First-principles data

HSE06 ΔSCF on r2SCAN+rVV10 geometries run on surface-hydroxylated m-ZrO₂(001) (7.5 OH_br/nm²), surface Zr atom (bonded to 6 O, and to O of the adsorbate; 1.1 Å below the adsorbate-free surface's top heavy atom) beside the adsorbed product of the step O-Hf(C5H5)(NMe2)2* + H2O → O-Hf(C5H5)(NMe2)(OH)* + HNMe2 (earlier: HfCp(NMe2)3 binds at O-H and loses NMe2 as HNMe2), coverage 0.93 per nm² (remark: its lab check passed, but had no case like this; its calibration, in a metal, may not carry over; the product may have lower forms; less sure, as electrons probably drifted into a level that the hole pulls down; less sure for a transition metal in a compound) finished: Zr 3d5/2 binding energy (referenced to the vacuum level of the adsorbate-free surface, calibrated to one measured line) = 186.48 eV